DFT results

O–As pair (neutral atoms, isolated), lowest state found, E(AB) − E(A) − E(B); scalar-relativistic CCSD(T) (remark: not checked against measurements); interaction energy (0.45 Å apart) 733.5 eV; interaction energy (0.5 Å apart) 536.0 eV; interaction energy (0.6 Å apart) 304.8 eV; interaction energy (0.7 Å apart) 183.5 eV; interaction energy (0.8 Å apart) 110.5 eV; interaction energy (0.9 Å apart) 63.02 eV
gas-phase ion-pair formation e⁻ + HfCpCl → HfCp⁺ + Cl⁻ + e⁻; r2SCAN-D4//ωB97X-D3(BJ) (remark: not checked against measurements; a ground state's spin is unsure); thermochemical threshold energy at 0 K 7.90 eV
gaseous Rh(SiH2Cl)Cl2; PW6B95-D3(BJ)//ωB97X-D3(BJ); energy of the singlet relative to the triplet 7.6 kJ/mol
am-In2O3, In atom (with a share of the trapped electrons; neighbours O at 2.12, 2.17, 2.20 and 2.26 Å; nearest metal In at 3.04 Å; 4.05 Å from the defect) at interstitial H (charge -1; as a hydroxyl; nearest metals In at 2.6 Å, In at 2.7 Å, In at 2.8 Å, In at 2.9 Å and In at 2.9 Å); r²SCAN (remark: a learned potential made the glass; it may ionize in a larger cell; metals trap two of the electrons, and in HSE06 such forms are almost never as stable as charge +1; includes a lasting rearrangement of the glass); gain of s electrons in the atom's sphere (relative to the same atom without the defect) 0.08
clean Si0.75Ge0.25(001)-2×1, band of the Si-H stretch of SiH bonded to Ge and two Si (one mode per cell) at the reacting site after the step GeH4(g) → GeH3* + H* (at the two atoms of one dimer (bare Si and bare Si)), 2.4 nm² supercell; PBEsol (remark: the product may have lower forms); harmonic wavenumber 2087 cm-1
fivefold site of GaF3(01-12), reaction Ga* + 3 F* + 3 SiCl4(g) → Ga vacancy + GaCl3(g) + 3 SiFCl3(g) at a top Ga atom (originally bonded to 5 F), surface unit cell of 2.01 nm²; rev-vdW-DF2//r2SCAN+rVV10 (remark: r2SCAN+rVV10 missed its lab check on which materials etch); overall reaction energy per atom removed 1.18 eV
a-SiO2, 1.4 free OH per square nanometre, top Si atom (originally bonded to 4 O) carrying 2 Me2amd (the surface has 2 H on its O atoms; Me2amd = N,N'-dimethylacetamidinate), surface unit cell of 1.45 nm²; r2SCAN+rVV10 (remark: another bridge of the slab opens too; one patch of a glass that a learned potential made; the site is in a strained three-membered ring; the surface is metastable, as it has a lower form); Bader charge of the Si atom 3.28 e; total Bader charge of the ligands -1.52 e; outward displacement of the Si atom 1.31 Å; length of the Si atom's shortest bond to the surface 1.61 Å; number of the Si atom's remaining bonds to the surface 2
C14 Laves phase KAu2 (P63/mmc, #194), relaxed using the r2SCAN functional; r2SCAN + SOC; mean Fermi velocity 9.19 ×10⁵ m/s
aqueous conversion of [Mn(HO2)(OH)(H2O)4] (octahedral, sextet, ligand bound by 1 O, protonated at O) to [Mn(H2O2)(OH)2(H2O)3] (octahedral, sextet, ligand bound by 1 OH, protonated at O and coordinated O), balanced by liquid water; ligand, in any protonation state: peroxide; ωB97M-V/SMD//B3LYP-D4 with no outer waters (remark: not checked against measurements); standard Gibbs energy change at 25 °C 0.2 kJ/mol
amorphous In-Zn oxide (In:Zn = 1:5), nearest metal to an H on metal at interstitial H (charge -1); LAK ΔSCF on r2SCAN geometries (remark: not checked against measurements; a learned potential made the glass; without the cell's charged background, about 0.2 eV higher per unit of positive charge; most sites probably have a lower form); core-level Zn 2p binding-energy shift (relative to its element's mean in the defect-free film, mean over 8 sites where that is Zn) 0.13 eV; core-level Zn 2p binding-energy shift (relative to its element's mean in the defect-free film, lowest of 8 sites where that is Zn) -0.44 eV; core-level Zn 2p binding-energy shift (relative to its element's mean in the defect-free film, highest of 8 sites where that is Zn) 0.72 eV
gaseous ZnF(OH), name: fluoro(hydroxo)zinc; CCSD(T)//ωB97X-D3(BJ) (remark: not checked against measurements); vertical ionization energy 11.73 eV; adiabatic ionization energy 11.44 eV; vertical electron affinity 0.15 eV; adiabatic electron affinity 0.46 eV; anion vertical detachment energy 1.89 eV
Si(110) slab with one H adsorbed on each Si atom of the top layer, reaction Si-H* + B2H6 → Si-B2H5* + H2, 1.25 nm² surface unit cell; ωB97M-V//r2SCAN+rVV10 (remark: not checked against measurements; the gaseous product is hardly bound there); reaction energy (from the separated reactants to the adsorbed products) 1.22 eV